Nb₂SSeTe₂ (P3m1), P3m1 ordering, 4% unlike pairs by HSE06+D3(BJ) (remark: doubtful: it includes the strain energy of another functional's geometry) -> ΔE relative to the P3m1 ordered structure (8% unlike pairs) 8.153 meV atom⁻¹